DFT results

Compound & Space group & Functional & Surface energy [J/m2] \\
\hline
Mg2SnGeN4(210) surface & #31 & r2SCAN+rVV10 & 1.9 \\